Calculated properties

r2SCAN meta-GGA run on LaYSeS (R3m) finished: resistivity × MFP, worst axis = 43.4 ×10⁻¹⁶ Ω m²
r2SCAN meta-GGA run on La2Mg2Ru (I4/mmm) finished: resistivity × MFP, worst axis = 23.7 ×10⁻¹⁶ Ω m²
r2SCAN meta-GGA run on ScNbMo14 (Cmmm) finished: resistivity × MFP, worst axis = 11.7 ×10⁻¹⁶ Ω m²
r2SCAN meta-GGA run on Zr4FePt (I422) finished: resistivity × MFP, worst axis = 24.8 ×10⁻¹⁶ Ω m², transport spin polarization Pt = 7 %
r2SCAN meta-GGA run on Sr2AgSn6 (Amm2) finished: resistivity × MFP, worst axis = 138 ×10⁻¹⁶ Ω m²
r2SCAN meta-GGA run on Y2Ir3GaSi4 (P-4m2) finished: resistivity × MFP, worst axis = 37.1 ×10⁻¹⁶ Ω m²
r2SCAN meta-GGA run on BaMg2In2 (I4/mmm) finished: resistivity × MFP, worst axis = 19.9 ×10⁻¹⁶ Ω m²
r2SCAN meta-GGA run on MgPd3 (I4/mmm) finished: resistivity × MFP, worst axis = 19.0 ×10⁻¹⁶ Ω m²
r2SCAN meta-GGA run on Y2Cu3Al5 (Ibam) finished: resistivity × MFP, worst axis = 18.6 ×10⁻¹⁶ Ω m²
r²SCAN+rVV10 run on BaSr3Pt (Cmc2_1) finished: resistivity × MFP, worst axis = 100 ×10⁻¹⁶ Ω m²
r2SCAN meta-GGA run on CaMnFeGe2 (I-4m2) finished: resistivity × MFP, worst axis = 626 ×10⁻¹⁶ Ω m²
r2SCAN meta-GGA run on Ti3TaRh (C2/m) finished: resistivity × MFP, worst axis = 24.2 ×10⁻¹⁶ Ω m²